Formula  Symmetry  Case  Method  Surface energy σ [J/m²]
PtPd3P  C2/m  (100) surface, 10.9 Å film  GGA-PBEsol  1.62